DFT results

According to r²SCAN, NbTaBa₃O₈ (space group R3m, rhombohedral) (remark: doubtful: two programs disagree under PBEsol) has a linear birefringence (e-ray index minus o-ray index) of 0.031.
According to r²SCAN, CdSiN₂ (space group I4̄2d, tetragonal) (at 20 GPa) (remark: doubtful: two programs disagree under PBEsol) has a linear birefringence (e-ray index minus o-ray index) of -0.058.
At the EV93 level, AuLi₂Cl (space group Fm3̄m, cubic) shows a linear birefringence (e-ray index minus o-ray index) of 0.000.
According to GGA-PBEsol, CaNaAt₃ (space group P6₃/mmc, hexagonal) (at 1 GPa) (remark: doubtful: two programs disagree under PBEsol) has a linear birefringence (e-ray index minus o-ray index) of -0.069.
At the LDA level, OsSrRb₂O₆ (space group Fm3̄m, cubic) shows a linear birefringence (e-ray index minus o-ray index) of 0.000.
According to GGA-PBEsol, ordered Mg₀.₅Hg₀.₅O (space group R3̄m, rhombohedral) (remark: doubtful) has a linear birefringence (e-ray index minus o-ray index) of 0.276.
According to r²SCAN, Na₂TiCl₆ (sodium hexachlorotitanate) (space group P3̄m1, trigonal) (remark: doubtful: two programs disagree under PBEsol) has a linear birefringence (e-ray index minus o-ray index) of -0.092.
At the GGA-PBEsol level, perovskite barium stannate shows a linear birefringence (e-ray index minus o-ray index) of 0.000.
At the LDA level, ordered Hg₀.₂₅Mg₀.₇₅Se (space group P4̄3m, cubic) shows a linear birefringence (e-ray index minus o-ray index) of 0.000.
According to GGA-PBEsol, ordered Li₃Sb₀.₂₅As₀.₇₅ (space group Pm3̄m, cubic) has a linear birefringence (e-ray index minus o-ray index) of 0.000.
According to GGA-PBEsol, Fr2AsCl5 (space group I4mm) (remark: doubtful: two programs disagree under PBEsol) has a linear birefringence (e-ray index minus o-ray index) of -0.124.
At the GGA-PBEsol level, NaO (sodium peroxide) (space group P6̄m2, hexagonal) (remark: doubtful: two programs disagree under PBEsol) shows a linear birefringence (e-ray index minus o-ray index) of 0.121.
At the GGA-PBEsol level, ReRb₃O₄ (space group I4̄2m, tetragonal) (on the lattice of Cs3ReO4) (remark: doubtful: two programs disagree under PBEsol) shows a linear birefringence (e-ray index minus o-ray index) of -0.043.
At the r²SCAN level, HgSrO₂ (space group P6₃/mmc, hexagonal) (on the lattice of CaHgO2) (remark: doubtful: two programs disagree under PBEsol) shows a linear birefringence (e-ray index minus o-ray index) of 0.238.
At the GGA-PBEsol level, Mg₃GeN₃ (space group R3̄, rhombohedral) shows a linear birefringence (e-ray index minus o-ray index) of 0.064.
At the r²SCAN level, ordered CsCaSb₀.₅As₀.₅ (space group P4mm, tetragonal) (remark: doubtful) shows a linear birefringence (e-ray index minus o-ray index) of -0.093.
At the r²SCAN level, Li₃SbS₄ (lithium thioantimonate) (space group I4̄2m, tetragonal) (remark: doubtful: two programs disagree under PBEsol) shows a linear birefringence (e-ray index minus o-ray index) of 0.067.
According to GGA-PBEsol, PdZrBa₂O₆ (space group Fm3̄m, cubic) has a linear birefringence (e-ray index minus o-ray index) of 0.000.
According to r²SCAN, Li₇O₂I₃ (space group I4/mmm, tetragonal) (remark: doubtful) has a linear birefringence (e-ray index minus o-ray index) of -0.025.
At the r²SCAN level, RbAgTiF6 (space group P312) (remark: doubtful: two programs disagree under PBEsol) shows a linear birefringence (e-ray index minus o-ray index) of -0.096.
At the GGA-PBEsol level, CoVGe (space group F4̄3m, cubic) shows a linear birefringence (e-ray index minus o-ray index) of 0.000.
According to BLYP, Sr₂H₃Br (space group P3̄m1, trigonal) (remark: doubtful) has a linear birefringence (e-ray index minus o-ray index) of -0.084.
According to GGA-PBEsol, CdSc2O4 (space group P-42m) (remark: doubtful: two programs disagree under PBEsol) has a linear birefringence (e-ray index minus o-ray index) of -0.099.
At the GAM level, SnAg₃KSe₄ (space group P4̄3m, cubic) shows a linear birefringence (e-ray index minus o-ray index) of 0.000.